{"compound": "gaseous TiMeF2⁺", "system": "cation of: difluoro(methyl)titanium", "method": "ωB97M-V//ωB97X-D3(BJ)", "ground-state spin multiplicity": 1}
{"compound": "hydrogenated amorphous silicon carbonitride (a-SiCN:H, 39 at.% H, Si36N22C28H54 cell)", "system": "one CO molecule, single-cell bottleneck, center-to-nearest-atom distance 1.87 Å in the pristine glass, closest approach 2.17 Å between C and H", "method": "PBE0-D3(BJ) on r2SCAN+rVV10 geometries", "remark": "not checked against measurements; the glass is a bond-switching model; for the intact gas, which may also react with the glass; the gas only turns or shifts at the saddle", "barrier to permeation (highest point of the easiest path through the glass, relative to the free gas) [eV]": 0.31, "barrier to diffusion (highest point of the easiest path through the glass, relative to the lowest site) [eV]": 0.50}